Computed values

Calculations on KNaMoS4 (P21/m) with r2SCAN+rVV10 yield a hole mass along the b-axis of 0.63 m0, a mh* (10° from a*) of 4.2 m0 and a valence-band hole effective mass at an angle of 10° to c of 11 m0. Calculations on FeCrTeO6 (P42nm) with r2SCAN+U yield a mh (∥ ab) of 3.4 m0 and an effective mass of holes in the c direction of 22 m0. Calculations on Sr2P7Cl (C2/c, #15) with r2SCAN+rVV10 yield a mh* (17° from a*) of 1.9 m0, a hole mass along the b-axis of 4.8 m0 and a valence-band hole effective mass at an angle of 17° to c of 5.3 m0. Calculations on Fe17InO24 (Imm2, #44) with r2SCAN+U yield an effective mass of holes in the c direction of 3.1 m0, a hole mass along the b-axis of 17 m0 and a mh* along a of 20 m0.